Simulation summary

Q: What does ωB97M-V//ωB97X-D3(BJ) give for the gas-phase ion-pair formation e⁻ + BCl2(OPh) → BCl2⁺ + OPh⁻ + e⁻ (remark: not checked against measurements)?
A: The thermochemical threshold at 0 K is 10.01 eV.

Q: What does B2GP-PLYP-D3(BJ)//ωB97X-D3(BJ) give for the gas-phase dissociative ionization e⁻ + SiF2(OEt) → SiF2 + OEt⁺ (rearranged) + 2 e⁻ (remark: not checked against measurements)?
A: The thermochemical threshold at 0 K is 9.21 eV.

Task: estimate the CCSD(T)//ωB97X-D3(BJ) result for the gas-phase dissociative electron attachment e⁻ + GeCl2(OMe) → GeCl2 + OCH3⁻ (remark: not checked against measurements).
Answer: thermochemical threshold at 0 K 0.21 eV

Task: estimate the r2SCAN-D4//ωB97X-D3(BJ) result for the gas-phase dissociative ionization e⁻ + SiCl2I → SiCl2⁺ + I + 2 e⁻ (remark: not checked against measurements).
Answer: thermochemical threshold at 0 K 11.03 eV

Task: estimate the PBE0-D3(BJ)//ωB97X-D3(BJ) result for the reaction AlCl2(AsH3)(g) + e⁻ → AlCl(AsH3)⁻(g) + Cl(g) (remark: not checked against measurements).
Answer: thermochemical threshold at 0 K 3.04 eV

Q: What does CCSD(T)//ωB97X-D3(BJ) give for the gas-phase dissociative electron attachment e⁻ + TiF2(NH3) → TiF2⁻ + NH3 (remark: not checked against measurements)?
A: The thermochemical threshold at 0 K is 0.15 eV.

Q: What does B2GP-PLYP-D3(BJ)//ωB97X-D3(BJ) give for the gas-phase dissociative ionization e⁻ + MgCpH → MgH + Cp⁺ + 2 e⁻ (remark: not checked against measurements)?
A: The thermochemical threshold at 0 K is 11.88 eV.

Q: What does ωB97M-V//ωB97X-D3(BJ) give for the gas-phase dissociative electron attachment e⁻ + GaMe(OH)2 → Ga(OH)2⁻ + CH3 (remark: not checked against measurements)?
A: The thermochemical threshold at 0 K is 1.15 eV.

Q: What does B2GP-PLYP-D3(BJ)//ωB97X-D3(BJ) give for the gas-phase dissociative electron attachment e⁻ + Rh(CO)(CNMe) → Rh(CNMe)⁻ + CO (CNMe: methyl isocyanide) (remark: not checked against measurements)?
A: The thermochemical threshold at 0 K is 0.77 eV.

Task: estimate the ωB97M-V//ωB97X-D3(BJ) result for the reaction SBr2(g) + e⁻ → SBr⁻(g) + Br(g) (remark: not checked against measurements).
Answer: thermochemical threshold at 0 K -0.50 eV

Q: What does B2GP-PLYP-D3(BJ)//ωB97X-D3(BJ) give for the gas-phase ion-pair formation e⁻ + PH2(OtBu) → PH(OtBu)⁺ + H⁻ + e⁻ (remark: not checked against measurements)?
A: The thermochemical threshold at 0 K is 9.96 eV.

Q: What does ωB97M-V//ωB97X-D3(BJ) give for the gas-phase dissociative electron attachment e⁻ + AlH(OMe) → AlH⁻ + OCH3 (remark: not checked against measurements)?
A: The thermochemical threshold at 0 K is 3.18 eV.